Calculated properties

We ran DFT-r2SCAN on tin diffusion by exchange with a vacancy in trigonal V$_{2}$N in P-31m (V-site substitutional–vacancy pair, vacancy also on the V site) (remark: not checked against measurements; activation energies built on it missed their lab check) and found that its E$_{m}$ along [001] is 3.60 eV, its upper bound on the migration barrier for three-dimensional diffusion is 3.61 eV and its highest saddle-point energy for solute jumps, relative to the most stable solute–vacancy pair is 3.52 eV. We ran PBEsol on r2SCAN geometries on Ir migration by the vacancy mechanism in TiAlN2 in I41/amd (an ordered alloy, on N's site, paired with a vacancy of N) (remark: not checked against measurements; activation energies built on it missed their lab check) and found that its barrier to long-range 3D migration is 3.54 eV and its highest saddle-point energy for solute jumps, relative to the most stable solute–vacancy pair is 1.08 eV.